Calculated properties

crystal & space group & system & functional & remark & result \\
\hline
intermediate of the gas-phase oxidative addition Pt(acac)2 + CH4 → PtH(acac)2(CH3) & - & singlet, with both the old and the new bonds; acac: acetylacetonate & ωB97X-D3(BJ) & - & entropy change from the isolated reactants at 298 K and 1 bar -100.8 J/(mol K); q_Hirshfeld (first reactant fragment) -0.10 e \\
non-crystalline In–Ga–Zn oxide with [In]:[Ga]:[Zn] = 1:4:1 & - & Ga atom (bonded to 4 O; 3.40 Å from the defect) at interstitial H (charge -1; as H on metal; nearest metals Ga at 1.7 Å, Ga at 1.8 Å, Ga at 2.6 Å, Zn at 2.7 Å and In at 3.1 Å) & DFT (r2SCAN) & such values missed their lab check; a learned potential made the glass; usually not the lowest form at this charge; the sign means little, as η is near 1 & C_Q(⁷¹Ga) -4.4 MHz; electric-field-gradient (EFG) asymmetry η 0.96 \\
a-In-Ga-O (cation ratio In:Ga = 1:5) & - & O atom (bonded to 2 In and 1 Ga; 3.99 Å from the defect) at interstitial H (charge -1; as H on metal; nearest metals Ga at 1.5 Å, In at 2.3 Å, Ga at 2.3 Å, Ga at 3.5 Å and Ga at 3.5 Å) & DFT (r2SCAN) & such values missed their lab check; a learned potential made the glass; usually not the lowest form at this charge; includes a lasting rearrangement of the glass & C_Q(¹⁷O) 3.95 MHz; electric-field-gradient (EFG) asymmetry η 0.56 \\
BAs & F-43m & in tension along [210], other stresses relaxed & RPBE & - & true stress at 1% elongation 2.62 GPa; true stress at 2.5% elongation 6.38 GPa; true stress at 5% elongation 12.1 GPa; true stress at 7.5% elongation 17.1 GPa; true stress at 10% elongation 21.4 GPa; true stress at 12.5% elongation 24.9 GPa \\
indium(III) phosphide & - & nearest-neighbor P_In–P_In pair, charge -1, spin 1/2, about C1 symmetry, nucleus: P with 3 In at 2.54 to 2.56 Å and 1 P at 2.70 Å, 2.7 Å from the atom with the most spin & r2SCAN on HSE06 geometries & this charge is never the stable one; the isotropic part lacks core polarization & isotropic component of the phosphorus-31 hyperfine tensor 1095 MHz; b(³¹P) (A∥ = a + 2b) 35.7 MHz \\
a Ge dangling bond (backed by three Si) near the interface of SiO2 on relaxed Si0.75Ge0.25(001) & - & 0.5 Å into the Si0.75Ge0.25 from interface 2, total charge 0, reaction: Ge• + NH3 → Ge-NH2 + H & r2SCAN+rVV10 & one path at one site in one model; the bonds that change differ from those named; the released atom ends up bonded, not free; the products have a lower arrangement; not checked against measurements & backward barrier 0.40 eV \\
added fluorine atom in amorphous Ir45Ta55 & - & strongest binding site in one cell, Ta neighbor distances 2.12/2.13/2.15/2.67 Å & DFT (r2SCAN) & a learned potential made the glass & F vibrational frequency (frozen host, lowest of three modes) 321 1/cm; frequency of the second-lowest of the three fluorine vibrational modes with the host held fixed 345 1/cm; highest of the three local vibrational mode (LVM) frequencies of F in the frozen host 436 1/cm \\
quartz (silicon dioxide) & P3_221, trigonal & nearest-neighbor Zr_Si–S_O pair, charge +3, spin 1/2, about C1 symmetry, nucleus: Zr with 6 O at 1.88 to 2.63 Å, part of the defect, 3.82 Å from the atom with the most spin & r2SCAN on HSE06 geometries & the isotropic part is numerically unsure by about 3 MHz; the isotropic part lacks core polarization; in a test radical the isotropic part was over 25% off the all-electron value & ⁹¹Zr isotropic hyperfine coupling constant 0.53 MHz \\
MoCl2F3···HF precursor complex on the gas-phase protolysis pathway to MoClF4 + HCl & - & doublet spin state & ωB97M-V//ωB97X-D3(BJ) & not checked against measurements & H_rel (298 K, separated reactants as zero) -37.1 kJ mol⁻¹ \\
the reaction HCOOH* → HCOO* + H* on Mo(110) precovered with 3.6 PF3 per nm² & - & 1.12 nm² cell & r2SCAN+rVV10//rev-vdW-DF2 & not checked against measurements & ΔE_rxn (species adsorbed separately) -1.12 eV \\
MeOH adsorbed on amorphous Si3N4 with 4.3 F and 4.3 NH per nm² & - & coverage 0.86 per nm², intact & ωB97M-V//r2SCAN+rVV10 & not checked against measurements; one small patch, and a learned potential made the glass; the surface is metastable, as it has a lower form & adsorption energy, negative when adsorption is favourable -0.65 eV \\
gaseous Sn(NEtMe)2 & - & name: bis(ethylmethylamido)tin & binary-encounter-Bethe (BEB) theory on Hartree-Fock orbitals with an ωB97M-V threshold & this method missed its lab check & σ_max (total electron-impact ionization) 25.0 Å² \\
a-Ga-Zn-O (cation ratio Ga:Zn = 1:2) & - & O atom (bonded to 4 Zn; 3.10 Å from the defect) at an O vacancy holding one H (charge +1; as H on metal; the missing O was bonded to 4 Zn; nearest metals Zn at 1.7 Å, Zn at 1.9 Å, Zn at 2.1 Å, Zn at 2.4 Å and Zn at 3.4 Å) & LAK on r2SCAN geometries & such values missed their lab check; a learned potential made the glass; the sign means little, as η is near 1 & C_Q(¹⁷O) 2.03 MHz \\
monoclinic CuAl & C2/m, monoclinic & F at a vacancy of Cu near Cu on Al's site, replacing one 4i Al atom whose nearest neighbor is Cu at 2.43 Å, cell with β = 125° & DFT (r2SCAN) & - & displacement of the F atom from the nearest ideal Cu lattice site 1.50 Å \\
tetragonal niobium phosphide & I4_1md, tetragonal & NbAs prototype, fully relaxed shear in the (001)[110] slip system & DFT (r2SCAN) & - & d(Nb–P) of the most stretched bond at shear strain γ = 17.5% 2.694 Å; d(Nb–P) of the most stretched bond at shear strain γ = 21% 2.741 Å; d(Nb–P) of the most stretched bond at shear strain γ = 24.5% 2.790 Å; d(Nb–P) of the most stretched bond at shear strain γ = 28% 2.843 Å \\
ZrCp(NMe2)3 adsorbed on Ge(100)-(2×1), with one OH and one H on each dimer, and every OH on the same side of the row & - & coverage 0.78 per nm², intact & HSE06-D3//r2SCAN+rVV10 & not checked against measurements; at best metastable, as a reacted form is lower in r2SCAN+rVV10 & adsorption energy, negative when adsorption is favourable -1.09 eV \\
non-crystalline In–Ga–Zn oxide with [In]:[Ga]:[Zn] = 2:1:3 & - & Zn atom (bonded to 4 O; to 5 O without the defect; 2.42 Å from the defect) at interstitial H (charge -1; as H on metal; nearest metals Zn at 1.6 Å, In at 1.9 Å, Zn at 2.4 Å, Zn at 2.5 Å and Ga at 2.9 Å) & DFT (r2SCAN) & not checked against measurements; a learned potential made the glass; usually not the lowest form at this charge; without the cell's charged background, about 0.2 eV higher per unit of positive charge; with the core hole its sign may differ & initial-state Zn 1s core-level binding energy shift relative to the Zn average in the defect-free film -0.18 eV; ΔEB(Zn 1s, initial state) with respect to the same site in the defect-free cell 0.40 eV \\
hydroxylated monoclinic HfO2(-111) surface bearing 2.3 terminal OH, 2.3 bridging OH and 2.3 H2O per nm² & - & reaction O-H* + Si2Cl6 → O-Si(SiCl3)Cl2* + HCl (first ligand exchange; SiCl3 = trichlorosilyl), cell area 1.31 nm² & r2SCAN+rVV10 & other bonds change too & d_Si–O (newly formed bond, final state) 1.58 Å \\
theta-aluminum oxide & - & nearest-neighbor H_i–H_i pair, charge +1, spin 1/2, about C1 symmetry, nucleus: Al with 6 O at 1.85 to 2.01 Å, 3.99 Å from the atom with the most spin & DD-PBE0 on HSE06 geometries & this charge is never the stable one & e²qQ/h of ²⁷Al 3.23 MHz; Voronoi spin population of the atom 0.005 electrons \\
sublimation 1/4 Ag4(C10H17N2)4(s) → AgC10H17N2(g) (C10H17N2 has SMILES CC1(C)CC2CC(C)(C)[N-]C2=N1) & - & molecular crystal, space group Fddd, 2 formula units per primitive cell, an ordered model of a disordered crystal & r2SCAN+rVV10//rev-vdW-DF2 & the same calculation in rev-vdW-DF2 missed its lab check on differences between like compounds & static sublimation energy without vibrational contributions 329.1 kJ mol⁻¹; heat of sublimation at 298 K 321.7 kJ mol⁻¹ \\
pristine NiSi(010) in the Pnma setting with b as the smallest lattice parameter & - & N atom (bonded to 2 C and Si, and to Si of the surface) of intact adsorbed SiH2(NEt2)2, surface coverage 0.44 nm⁻² & r2SCAN ΔSCF on r2SCAN+rVV10 geometries & its lab check passed, but had no case like this; the thin slab distorts; the surface is metastable, as it has a lower form & N 1s BE (vs. EF, one-point calibration to experiment) 399.66 eV \\
zircon-type ZrSiO4 & - & N_O defect, charge +2, spin 1/2, about C1 symmetry, nucleus: Si with 3 O at 1.59 to 1.60 Å and 1 N at 1.83 Å, 1.83 Å from the atom with the most spin & hybrid DFT (HSE06) & a lower, rearranged state exists; the isotropic part lacks core polarization & A_iso(²⁹Si) 22.3 MHz; ²⁹Si anisotropic HFCC A_aniso (A∥ = A_iso + 2A_aniso) 0.12 MHz \\
Pb-substituted perovskite SrTiO3 (4 Pb on Sr sites per 8 formula units) & - & single quasirandom atomic arrangement, relaxed to σij = 0 & DFT (PBEsol) & not checked against measurements & relative energy ΔE referenced to 0.5 perovskite SrTiO3 and 0.5 perovskite PbTiO3 16.3 meV per formula unit \\
amorphous silicon oxycarbide with 9% C and no H (modelled as Si42C10O64) & - & reaction Si-O + HBr → Si-Br + H-O of one molecule with one Si-O bond, at one 1.67 Å bond picked for a low product, with the attacked Si bonded to 4 O, and the leaving O to 2 Si at an angle of 133° to the bond, with the molecule beside it, before it reacts & r2SCAN+rVV10 & the glass is a bond-switching model & Bader charge on the attacked Si atom 3.26 e; net atomic charge of the leaving O from Bader analysis -1.61 e; AIM charge on the bromine atom from the reactant molecule -0.30 e; atoms-in-molecules (AIM) net charge of the transferred hydrogen 0.28 e \\